r2SCAN+rVV10, harmonic run on Y2Th4SnSe12 in C2/m finished: lowest Γ-point optical phonon frequency (r2SCAN, negative if imaginary) = 24 cm-1, r2SCAN frequency of the highest-lying Γ phonon before the LO-TO correction = 204 cm-1, lowest phonon frequency at cell-doubling wave vectors from r2SCAN (negative values denote imaginary modes) = 11 cm-1, largest imaginary phonon frequency (r2SCAN, given as negative, 0 if none) = 0 cm-1, phonon cutoff frequency from r2SCAN = 221 cm-1, ⟨ω_ph⟩ (r2SCAN) = 121 cm-1
r2SCAN+rVV10 run on Ca4MgTe5 in R-3m finished: incompressibility = 43 GPa
r²SCAN run on Zr5Ge3O16 in I-4, (001) surface finished: surface energy = 1.20 J m⁻²
HSE06 with spin-orbit coupling where it matters, at 300 K run on SrCa2Pb4S7 in C2/m, carriers: holes finished: HSE06 density-of-states hole mass m_dh = 0.86 m_e